Calculated properties

r2SCAN (on a learned potential's structures, which DFT didn't relax again where its forces were small, with any size correction from that potential's own relaxations) run on monoclinic Lu₄N₂S₃ [C2/m], ion: Cu, by: interstitial, directions: 1 finished: interstitial Cu migration barrier along the lowest-energy path = 0.863 eV
r2SCAN (on a learned potential's structures, which DFT didn't relax again where its forces were small, with any size correction from that potential's own relaxations) run on strontianite (SrCO3) [Pnma] finished: interstitial Cu migration barrier along the lowest-energy path = 0.797 eV